First-principles data

Within HSE, CdPb4Se5 in I4/mmm is found to have an electron effective mass m* of 0.21 m0.